Calculations on a neutral missing barium atom (v<sub>Ba</sub>) in ordered Ba<sub>0.75</sub>Ca<sub>0.25</sub>H<sub>2</sub> (space group Pm-3m) (48 atoms/cell) with DFT (PBE) (remark: doubtful) yield a computed max. energy gap near E<sub>F</sub> of 0.652 eV and a computed electronic gap between occupied and empty levels of 0.000 eV.

Calculations on Ca<sub>8</sub>SCl<sub>15</sub> (space group Cm) (dopant pair: middle) with HSE06+D3(BJ) (remark: doubtful: the cells may differ in a second way, such as a distortion that only some of them made, so their differences needn't come from the stated change) yield a computed max. energy gap near E<sub>F</sub> of 3.805 eV and a computed electronic gap between occupied and empty levels of 3.805 eV.

With DFT (PBEsol), we obtain for a neutral gallium antisite on the indium site in indium gallium aluminum nitride (InGaAl2N4) (space group P-42m) (32-atom supercell) a computed max. energy gap near E<sub>F</sub> of 1.947 eV and a computed electronic gap between occupied and empty levels of 1.947 eV.

Calculations on a neutral tungsten-on-sulfur antisite defect (W<sub>S</sub>) (site 2 of 3) in WMoS<sub>3</sub>Se (space group P3m1) (24 atoms/cell) with PBE0 yield a computed max. energy gap near E<sub>F</sub> of 0.799 eV and a computed electronic gap between occupied and empty levels of 0.000 eV.